Simulation summary

LiSc2NbO6 (space group R3) was studied in HSE06+BSE, where its binding energy of the lowest Q = 0 exciton equals 1.141 eV, its photon energy of the first optically allowed exciton resonance equals 4.695 eV and its BSE refractive index at 589 nm equals 2.199.